First-principles data

- water attack on Si(OH)₃-OH with Si–O bond rupture under aqueous conditions, 2 additional explicit water molecules, pure water, associative mechanism: ωB97M-V/SMD//B3LYP-D4 (remark: this method missed its lab check; the change with temperature is unreliable) activation free energy at 80 °C (largest rise from the reactants or any earlier minimum) 108.7 kJ mol⁻¹, log10(k_Eyring/s⁻¹) per bond at 80 °C in pure water -3.2, activation free energy at 160 °C (largest rise from the reactants or any earlier minimum) 124.4 kJ mol⁻¹, log10(k_Eyring/s⁻¹) per bond at 160 °C in pure water -2.0
- flat-constrained layered hexagonal ZnO with 8.33% Se substitution on the anion sublattice, unstrained Zn₄₈O₄₄Se₄ supercell: r2SCAN (remark: not checked against measurements) energy difference from the wurtzite phase, E − E_wurtzite 180.3 meV per formula unit
- wurtzite gallium(III) nitride (P6₃mc), defect pair of Si at the Ga position and Be at the Ga position, lowest-energy configuration for each charge state: r2SCAN (remark: not checked against measurements) algebraically smallest eigenvalue of P_ij, the elastic dipole tensor, in the 0 charge state (positive if the crystal expands) -15.8 eV, middle principal value of the elastic dipole tensor P_ij at q = 0 (positive = expands the crystal) -15.4 eV, maximum eigenvalue of the elastic dipole tensor P_ij for q = 0 (positive = expansive) -13.9 eV
- α-aluminium oxide, defect pair of Zr at the Al position and Ga at the Al position, charge 0, spin 1/2, about C1 symmetry, nucleus: Zr with 6 O at 2.00 to 2.19 Å, part of the defect and with the most spin: HSE06 (remark: this charge is never the stable one) spin-up minus spin-down electron count in the atom's Voronoi cell 0.702 electrons, integrated s spin density inside the atomic PAW sphere 0.062 electrons, atomic p spin population ρ_p (PAW sphere) -0.001 electrons, d-projected spin magnetization within the atom's PAW sphere 0.555 electrons, atomic f spin population ρ_f (PAW sphere) 0.001 electrons
- 4H-silicon carbide, defect pair of a Si-site vacancy and Ge at the Si position, hh configuration (hexagonal Si site + hexagonal Si site), total magnetic moment 2 μB for q = 0 and 3 μB for q = -1, metastable configuration for q = 0: DD-r²SCAN (remark: the same atoms are lower as another defect; may be a broken-symmetry spin state; the pair isn't bound at some charges; such values missed their lab check) classical (Franck-Condon) emission energy for radiative electron capture at charge 0 1.80 eV, Franck-Condon photoionization energy for electron release from charge -1 2.28 eV, photon energy of vertical emission on hole capture at charge -1, if radiative 1.23 eV, vertical optical ionization energy, hole to the valence band, initial charge state 0 1.71 eV
- CH₃OH* → CH₂OH* + H* on Ru(101̄5) with 1.2 nm⁻² of preadsorbed 1,3-cyclohexadiene, 1.69 nm² cell, chd: 1,3-cyclohexadiene: RPBE//rev-vdW-DF2 (remark: any barrier to entering the layer is left out) apparent activation energy relative to the gas-phase reactant 0.74 eV
- amorphous In-Ga oxide (In:Ga = 1:2), O atom (bonded to 2 In and 2 Ga; to 2 In and 1 Ga without the defect; 2.49 Å from the defect) at interstitial H (charge -1; as H on metal; nearest metals Ga at 1.7 Å, In at 1.9 Å, Ga at 3.0 Å, Ga at 3.3 Å and In at 3.3 Å): r2SCAN (remark: not checked against measurements; a learned potential made the glass; usually not the lowest form at this charge; without the cell's charged background, about 0.2 eV higher per unit of positive charge; with the core hole its sign may differ) initial-state ΔBE(O 1s) vs. the O mean in the defect-free film -0.27 eV, ΔE_B(O 1s, initial state) with respect to the same site in the defect-free cell -0.21 eV
- AlH(CH₃)₂* → AlH(CH₃)* + CH₃* step on Al-terminated θ-CuAl₂(001) at a pre-coverage of 2.2 Me2NCH2CH(Me)O per nm², 1.83 nm² cell, dmap: 1-dimethylamino-2-propoxide: rev-vdW-DF2 (remark: the surface itself rearranges; the layer rearranges into a higher form than its reference, and a lower one may exist) r(Al···C) of the scissile bond in the transition structure 2.50 Å, imaginary frequency of the transition state (magnitude, rigid slab) 153 cm⁻¹, q_Bader(ads) at the TS -1.36 e, zero-point energy correction to the forward activation energy -0.06 eV
- amorphous In-Ga-Zn-O (In:Ga:Zn = 5:1:6), O atom (bonded to 4 In; 3.96 Å from the defect) at interstitial H (charge -1; as H on metal; nearest metals Zn at 1.7 Å, In at 1.9 Å, Zn at 2.2 Å, Zn at 3.3 Å and In at 3.5 Å): HSE06 on r²SCAN geometries (remark: such values missed their lab check; a learned potential made the glass; usually not the lowest form at this charge) ¹⁷O QCC (C_Q) 2.30 MHz
- ZnF₂(110) with one added ZnF₂ unit, reaction Zn* + 2 F* + 2 Si(CH3)3(OCH3)(g) → Zn(OCH3)2(g) + 2 SiF(CH3)3(g) at the added Zn atom (originally bonded to 5 F), surface unit cell of 1.65 nm²: ωB97M-V//r²SCAN+rVV10 (remark: r2SCAN+rVV10 missed its lab check on which materials etch) overall reaction energy per atom removed 2.19 eV
- WN (tungsten mononitride) (Pm3̄m), C interstitial migration, path through substitutional C formed by N kick-out, CH₄/H₂ atmosphere with 1 bar of each gas, ideal dilute behaviour assumed, compound formation excluded: RPBE + harmonic transition-state theory on rescaled r²SCAN geometries and vibrations (remark: not checked against measurements; a lower path may have been missed; reaching this path from the most stable site may cost more; beyond the dilute limit, so only a formal value) log10 permeability in atoms/(m·s) at 800 °C -2.5
- buckled-dimer Si₀.₅Ge₀.₅(100)p(2×2) surface without adsorbates, C atom (bonded to 3 H and Si; one of 3 alike) of intact adsorbed SiHMe3, surface concentration Γ = 0.82 nm⁻²: HSE06 ΔSCF on r²SCAN+rVV10 geometries (remark: its lab check passed, but had no case like this; one random arrangement of the alloy) C 1s binding energy (referenced to the vacuum level of the adsorbate-free surface, calibrated to one measured line) 289.46 eV